Computed values

formula & symmetry & case & method & remark & net spin magnetization integrated over the cell [μ_B] & largest atomic spin magnetic moment [μ_B] \\
\hline
Cl6K2SbTl & #146 & neutral vacancy on the K sublattice (site 2 of 2), 30 atoms per supercell & DFT-HSE06 & doubtful & 0.500 & 0.136 \\
CaBi2ZrO6 & R3 & Cd substituting for Bi (site 2 of 2), 1 in 8 & r2SCAN+D3(BJ) & - & 1 & 0.083 \\
MnCr2GeS6 & R3 & P substituting for S (site 2 of 2), 1 in 18 & DFT-HSE06 & - & 28.08 & 3.764 \\
AsBa4Mg2O5 & #5 & dopants close together & r2SCAN+D4 & doubtful & 0.500 & 0.120 \\
CMgO3 & #150 & neutral vacancy on the Mg sublattice (site 1 of 2), 45 atoms per supercell & DFT-PBEsol & - & 2 & 0.113 \\
half-Heusler LiMgN & - & Cd replacing Li, 1 out of 16 & DFT-r2SCAN & doubtful & 0.185 & 0.015 \\
CdSnTe4Zn2 & #82 & Ga replacing Cd, 1 out of 4 & r2SCAN+rVV10 & doubtful & 0.500 & 0.122 \\
Cr3KO8 & #2 & neutral vacancy on the Cr sublattice (6-fold site), 36 atoms per supercell & DFT-PBEsol & doubtful: it relaxed to a cell whose proportions differ from the given one's by over 8% & 3 & 1.190 \\